Computed values

r²SCAN+D3(BJ)-ATM gives a VNbO4(1 1 0) slab (C2/c) (8.8 Å thick film) an electron affinity of 4.38 eV.
r²SCAN+D3(BJ) predicts that a sheet of AlOCl (Pca21) (2 layers) has an electron affinity of 3.48 eV.
GGA-PBEsol predicts that a Ba2SrWO6(0 1 0) slab (C2/m) (9.0 Å thick film) has an electron affinity of 2.75 eV.
HISS predicts that a (010)-oriented slab of La2OS2 (roughly 8 angstroms thick, using the ordered phase's crystallographic axes, outermost sulfur atoms replaced by selenium) has an electron affinity of 2.72 eV.